DFT results

| crystal | symmetry | system | theory | cohesion energy [eV atom⁻¹] | experiment |
|---|---|---|---|---|---|
| orthorhombic barium diiodide | Pnma, #62 | at the r2SCAN+rVV10 geometry | RPA | 3.50 | cohesive energy 3.55 eV per atom (heats of formation) |
| alpha-niobium hemicarbide | Pnma, #62 | - | r²SCAN+rVV10 | 7.69 | Nb2C (hexagonal, P63/mmc): cohesive energy 8.1 eV per atom (atomization energy from thermochemical data at 298 K) |
| LuNi | Pnma, #62 | using the r²SCAN-relaxed structure | RPA | 4.60 | - |
| caesium sodium bismuth chloride | Fm-3m, #225 | - | r²SCAN+rVV10 | 3.25 | - |